DFT results

[r2SCAN+rVV10] barium strontium chloride (Ba2SrCl6) (space group No. 174): net magnetic moment = 0.0 μB/atom
[r2SCAN+rVV10] SiOCl2 (space group No. 2): net magnetic moment = 0.0 μB/atom
[r2SCAN] barium tungsten oxide (BaWO4) (space group No. 141): net magnetic moment = 0.0 μB/atom
[r2SCAN+U] Rb4Ti3F13 (space group I-4m2) (remark: the magnetic order is undecided): net magnetic moment = 0.1 μB/atom
[PBE] K2HgCl6 (space group Fm-3m): net magnetic moment = 0.1 μB/atom
[PBEsol] titanium hydride (TiH) (space group No. 119): net magnetic moment = 0.0 μB/atom
[r2SCAN] ZrTi (space group P6/mmm): net magnetic moment = 0.0 μB/atom
[r2SCAN+rVV10] SnAsTe3 (space group No. 160): net magnetic moment = 0.0 μB/atom
[r2SCAN+D4] ZrH4Si2O4 (space group No. 115): net magnetic moment = 0.0 μB/atom
[r2SCAN+rVV10] Ba2P2PoS5 (space group No. 1): net magnetic moment = 0.0 μB/atom
[r2SCAN+rVV10] CsSbBr6 (space group No. 166): net magnetic moment = 0.0 μB/atom
[r2SCAN] PuCoGa5 intermetallic (space group No. 123): net magnetic moment = 0.0 μB/atom